Simulation summary

RuAl in Pm-3m, Ti migration by the vacancy mechanism, on Al's site, paired with a vacancy of Al by RPBE on r²SCAN geometries (remark: not checked against measurements; activation energies built on it missed their lab check) -> migration barrier in all three dimensions 3.09 eV, energy of the highest solute–vacancy exchange transition state above the lowest-energy solute–vacancy pair 3.09 eV
cubic diamond (C), interstitial Fe diffusion, path: the lowest for long-range travel, charge +1 by r2SCAN -> migration barrier 1.36 eV
rock salt TiN, migration of the Nb_{Ti}–V_{Ti} pair, path: the lowest for long-range travel by r2SCAN (remark: not checked against measurements) -> migration barrier 4.64 eV, volume of migration, defined as +∂Em/∂p 6.1 Å³, dE_m/dε for in-plane biaxial strain, (001) plane (ε > 0 in tension, min. over orientations) -357 meV/%, biaxial strain sensitivity of the activation energy for migration, (001) plane, tension positive, signed maximum over orientations -84 meV/%, minimum strain derivative of the migration barrier over orientations, uniaxial stress along [100] (tensile strain positive) -146 meV/%, maximum strain derivative of the migration barrier over orientations, uniaxial stress along [100] (tensile strain positive) 77 meV/%
MoP in P-6m2, Ru migration by the vacancy mechanism, on Mo's site, paired with a vacancy of Mo by RPBE on r²SCAN geometries (remark: not checked against measurements; a structure wasn't relaxed in its final electronic state; a saddle isn't fully relaxed; activation energies built on it missed their lab check) -> migration barrier within the (001) plane 3.76 eV, upper-bound activation energy for migration in three dimensions 5.18 eV, energy of the highest solute–vacancy exchange transition state above the lowest-energy solute–vacancy pair 2.47 eV
HfAl in Cmcm, Al_Hf-V_Hf pair by RPBE (remark: the same calculation in r2SCAN missed its lab check on diffusion in compounds; its lowest form is Al vacancy plus 2 × Al on Hf's site; a lower path may exist) -> Em along c 1.67 eV, activation energy for diffusion along c (formation + migration), stoichiometric crystal at 300 °C 5.28 eV, migration barrier along the c axis relative to the lowest metastable state on the path 1.59 eV
ZrSi in Cmcm, vacancy on the Si sublattice by r2SCAN (remark: this method missed its lab check on diffusion in compounds; a lower path may exist) -> Em along b 5.08 eV, b-axis diffusion activation energy, E_f + Em, stoichiometric crystal at 300 °C 7.36 eV
MoSi2 in I4/mmm, Ta migration by the vacancy mechanism, on Mo's site, paired with a vacancy of Mo by RPBE on r²SCAN geometries (remark: not checked against measurements; a structure wasn't relaxed in its final electronic state; an upper bound; activation energies built on it missed their lab check) -> migration barrier within the (001) plane 5.89 eV, upper-bound activation energy for migration in three dimensions 8.78 eV, energy of the highest solute–vacancy exchange transition state above the lowest-energy solute–vacancy pair 5.45 eV
α-quartz SiO2 in P3221, Ga migration by the interstitial mechanism, path: the lowest for long-range travel along one line, charge +3 by HSE06 (remark: a loosely converged saddle; not checked against measurements) -> migration barrier 0.26 eV
α-Al₂O₃, interstitial In diffusion, path: the lowest for long-range travel along one line, charge +1 by r2SCAN (remark: not checked against measurements) -> migration barrier 1.58 eV
RhSi in Pnma, Si_Rh-V_Rh pair by RPBE (remark: the same calculation in r2SCAN missed its lab check on diffusion in compounds; a lower path may exist) -> migration barrier along the a axis 2.55 eV, diffusion activation energy Q along the a axis, defect formation plus migration, stoichiometric composition at 300 °C 6.72 eV, migration barrier along the a axis relative to the lowest metastable state on the path 2.47 eV, Em along b 2.37 eV, b-axis diffusion activation energy, E_f + Em, stoichiometric crystal at 300 °C 6.55 eV, migration energy along b, referenced to the lowest-energy metastable state on the migration path 2.29 eV
Cu vacancy on the Al/Cu-terminated (100) surface of C2/m CuAl, lowest-energy termination of the ideal cut, indices refer to the β = 125° cell by RPBE (remark: the same calculation in r2SCAN missed its lab check on pure metals' adatoms; a lower path may exist; this ideal face wouldn't be stable in equilibrium) -> barrier height for migration crosswise to [0-10] 1.42 eV
NiSi in Pnma, Zn diffusing by the vacancy mechanism, Si-site species + V_Si pair, cell setting with b < a < c by optB86b-vdW on r²SCAN geometries (remark: not checked against measurements; activation energies built on it missed their lab check) -> energy barrier for migration parallel to [010] 1.32 eV, upper-bound activation energy for migration in three dimensions 1.54 eV, energy of the highest solute–vacancy exchange transition state above the lowest-energy solute–vacancy pair 0.54 eV